First-principles data

compound, symmetry, case, theory, remark, result
delafossite silver aluminate, R-3m, -, GGA-PBEsol, -, enthalpy of formation -2.0 eV/atom
NiCu3Ga2, P-3m1, -, OFR2, -, enthalpy of formation 0.1 eV/atom
Mg2HgZnS4, P3m1, -, r2SCAN meta-GGA, -, lowest zone-center optical phonon frequency (negative if imaginary) 28.55 1/cm; mean phonon thermal conductivity κph at a temperature of 300 K 3.687 W m-1 K-1; κph(300 K) perpendicular to the c axis 4.965 W m-1 K-1; average lattice thermal conductivity of the isotopically pure crystal at 300 K 3.790 W m-1 K-1
Li3TaTe4, P-43m, -, rSCAN, -, atomic volume 37 Å³ per atom
CdNi2Ga, P4/mmm, -, r2SCAN meta-GGA, -, enthalpy of formation -0.2 eV/atom
LiY2AuO2Te2, P-4m2, -, GGA-PBEsol, doubtful, directionally averaged hole effective mass (harmonic mean) 0.360 m₀
Pt2Te, P63/mmc, under uniaxial strain of +4.5% in the [1-100] direction, r2SCAN+SOC, -, DOS within ~0.2 eV of EF 0.507 states/eV per atom
TaRuAs, F-43m, -, PET-OMat-S (machine-learned potential), -, atomic volume 18 Å³ per atom